First-principles data

Calculations on Ga₉S₃Se₅Te (space group P31m) (pair in the middle configuration) with rVV10 (remark: doubtful: the reference from which the result counts may be unsound) yield an E_int of the pair (< 0 for attraction) of -0.030 eV.